Crystal, Space group, Case, Theory, Remark, Result
R-3m B6P(0001) on R-3m Ca2Pt3O8(0001), -, -, r²SCAN+rVV10, -, interface dipole 2.38 eV
NaLa2(CO3)3F, P-6m2, at 300 kelvin, r²SCAN, -, frequency below which heat is carried (50%) 68 cm-1
TiVAl, P63/mmc, -, r²SCAN + SOC, -, magnetic anisotropy constant -0.063 MJ/m³; magnetic anisotropy energy -0.018 meV per magnetic atom
SrCu3Rh4O12, Im-3, -, HSE06, -, sizes of the largest moments within atomic spheres (Rh) 0.50 μB
zircon-type lutetium vanadate, I41/amd, "Mo_V center, in the growth limit that most favours this defect", r²SCAN with HSE06 band edges, further charges may be stable, formation energy with Fermi level in mid gap -0.84 eV
Ia-3d Y3Al5O12(110) on F-43m AlSb(110), -, -, r²SCAN+rVV10, -, work of separation 1.13 J/m²; interface dipole -1.32 eV
Ba2LaTaO6, P21/c, "W on Ta's site, in the growth that favours it most", r²SCAN with HSE06 band edges, further charges may be stable, formation energy with Fermi level at valence band top (charge +1) -3.37 eV; formation energy with Fermi level at valence band top (charge 0) 0.64 eV; formation energy with Fermi level at valence band top (charge -1) 5.07 eV; formation energy with Fermi level at valence band top (charge -2) 9.79 eV; formation energy with Fermi level at valence band top (charge -3) 15.77 eV
RbOsOBr4, C2/m, -, HSE06, -, computed least direct gap 0.60 eV
Y2ScPtAu2In3, Amm2, -, r²SCAN, -, field gradient Vzz (Pt) 18.1 ×10²¹ V/m²; field gradient's asymmetry (Pt) 0.00; field gradient Vzz (Au) 26.5 ×10²¹ V/m²; field gradient's asymmetry (Au) 0.20; quadrupole coupling size (Au) 350 MHz; highest NQR line (Au) 176 MHz
KCo2Se2, I4/mmm, -, r²SCAN shifted to the HSE06 gap, -, refractive index at long wavelengths 2.90; electronic permittivity 8.50; refractive index at 589 nm 3.65; birefringence at long wavelengths 0.687; birefringence at 589 nm 1.448; onset of direct absorption at 1 per μm 1.53 eV
Dy2Co(SO4)2(TeO3)2, P-1, at 300 K, r²SCAN+U, -, median free path (heat carriers) 19 nm; median lifetime (heat carriers) 8.1 ps
rock-salt PbTe, Fm-3m, Te on Pb's site, HSE06, further charges may be stable, transition level above valence band (+2/+1) 0.50 eV; transition level below conduction band (+2/+1) 0.65 eV; transition level above valence band (+1/0) 0.52 eV; transition level below conduction band (+1/0) 0.63 eV; transition level above valence band (0/-2) 0.56 eV; transition level below conduction band (0/-2) 0.58 eV